Simulation summary

compound, method, remark, electron barrier [eV], hole barrier [eV]
Yb3Ge5 on ZnTe(001), r2SCAN with HSE06 band edges, this method failed a lab check: a barrier's change between two contacts on one III–V crystal; this method failed a lab check: a barrier's change between two nitrides or other such compounds on Si or Ge, 0.905, 1.05
Ti(0001) on top of AlPO4(0001), r2SCAN+rVV10 with HSE06 band edges, this method failed a lab check: a barrier's change between two metals on one substrate, 2.37, 5.47